As1 Se2 (No. 5)
functional: time-dependent r2SCAN
position of the main maximum of −Im(1/ε) in TD-DFT: 18.8 eV

Ba2 O7 Sr1 Ti2 (No. 139)
functional: time-dependent r2SCAN
position of the main maximum of −Im(1/ε) in TD-DFT: 29.5 eV